GeMnO$_5$Y (space group P-1), neutral Mn$_{Ge}$ defect, 32-atom host supercell | PBEsol+DMFT | max. long-lived d moment (PM state) 3.902 Bohr magnetons | max. d-shell μ$_{inst}$ 3.984 Bohr magnetons
LiAs (space group P21/c), (100) surface, 10.2 Å film | WC | CBM depth below vacuum 3.0 eV
Al$_2$C$_2$Hf$_3$V (space group P3m1), neutral Vac$_{V}$ defect, 32-atom supercell, elemental reference states | DFT (PBEsol) | formation energy 3.9 eV
NiPt$_2$W, (100) surface slab, thickness ≈ 10 Å, indexed as {110} in the underlying tetragonal cell, Pd substituted for the outermost Ni | DFT (PBEsol) | average nearest-neighbor distance ⟨d$_{NN}$⟩ 2.622 Å | separation of the outermost nuclei along the surface normal 7.822 Å | nearest-neighbor distance between a substituted site and the rest of the film 2.655 Å
(100) Cu$_5$Ge surface (space group C2/m), d$_{slab}$ = 15.3 Å | r2SCAN+SOC | density of states within about 0.2 eV of the Fermi energy 0.263 states/eV per atom
F$_6$InRh (space group C2/m), nanosheet, layer count 1 | HSE06+D3 | ionisation energy 8.9 eV
Mg3Zn2Sn (space group P4/mmm), (110) surface, 11.7 Å film | DFT (PBEsol) | density of states within about 0.2 eV of the Fermi energy 0.384 states/eV per atom
(110) Ag$_2$ScZn surface (space group P4mm), d$_{slab}$ = 4.7 Å | r2SCAN meta-GGA | electron work function 3.9 eV
CuGaZr (space group F-43m), Hf$_{Zr}$ defect, 1 in every 8 substituted | r2SCAN-L | density of states within about 0.4 eV of the Fermi energy 0.228 states/eV per atom
ordered HgSe$_{0.5}$Te$_{0.5}$ (space group R3m), Cd$_{Hg}$ defect (next to 4 Te), 1 in every 16 substituted | HSE06 hybrid DFT (remark: doubtful: it includes the strain energy of another functional's geometry) | substitution energy -0.6 eV
ZnVO3 (space group Pnma), (100) surface, 10.2 Å film | DFT (PBEsol) | density of states within about 0.2 eV of the Fermi energy 0.258 states/eV per atom | spin polarisation in the vicinity of the Fermi level 98.67 % | maximum site-projected spin moment 1.070 Bohr magnetons
Al$_3$NiPtRh (space group I4/mmm) | DFT (PBEsol) | compression modulus 196 GPa
AsIn$_5$NPSb$_2$ (space group Pm) | DFT (PBEsol) | avg. distance from P to its 4 NNs 2.560 Å | avg. distance from As to its 4 NNs 2.623 Å
Fe$_2$MnNi (space group I4/mmm) | DFT (PBEsol) (remark: doubtful) | compression modulus 196 GPa
thortveitite (O$_7$Sc$_2$Si$_2$) (space group C2/m), Pb$_{Sc}$ defect, 16.7% Pb-doped | r2SCAN meta-GGA | calculated largest gap near E$_F$ 3.340 eV | calculated energy gap between occupied and unoccupied states 0.498 eV
(100) Al$_2$GeLa$_2$ surface (space group Cmcm), d$_{slab}$ = 6.1 Å | r2SCAN meta-GGA (remark: doubtful: the cells may differ in a second way, such as a distortion that only some of them made, so their differences needn't come from the stated change) | slab thickness d between the centres of the outermost atoms 4.329 Å